Computed values

Si(110):H (1 H per top Si), etch step (*Si)(*SiH)2SiF + HF(g) + HF(g) → (*SiH)2SiF2 + *SiH + HF(g) (HF breaking the Si-Si back bond, with a second HF as the proton's relay), 1.25 nm² cell
functional: r2SCAN+rVV10
remark: its k-points omit Γ, so the gap may be too wide
theoretical gap between the highest occupied and lowest unoccupied levels of the thin slab before reaction, including surface states: 2.08 eV
theoretical post-step slab gap (thin slab, incl. surface states, free of gaseous products): 2.11 eV

amorphous Si3N4 surface with 4.3 F/nm² and 4.3 NH/nm², etch step (*N)3SiF + HF(g) + HF(g) → (*N)2SiF2 + *NH + HF(g) (HF breaking the Si-N back bond, with a second HF as the proton's relay), at the Si that starts bonded to F at 1.58, N at 1.73, N at 1.77 and N at 1.80 Å, whose 1.80 Å bond breaks, 1.16 nm² cell
functional: HSE06-D3(BJ)//r2SCAN+rVV10
remark: its edge-sharing tetrahedra may be unusually reactive; one patch of a glass that a learned potential made; one site of one small amorphous model; the surface is metastable, as it has a lower form
theoretical post-step slab gap (thin slab, incl. surface states, free of gaseous products): 5.05 eV
vacuum-aligned highest occupied level of the product slab, free of gaseous products: -6.97 eV
position of the slab's lowest empty electronic level after the step and loss of any gaseous product (vacuum level set to zero): -1.92 eV

hydroxylated (101) face of α-cristobalite (SiO2) bearing 4.9 Q³ silanols per nm², etch step (*O)3Sn(OH) + HF(g) → (*O)3SnF + H2O(g) (HF replacing OH; Sn in place of the reacting Si atom), 1.63 nm² cell
functional: r2SCAN+rVV10
theoretical gap between the highest occupied and lowest unoccupied levels of the thin slab before reaction, including surface states: 5.03 eV
theoretical post-step slab gap (thin slab, incl. surface states, free of gaseous products): 4.97 eV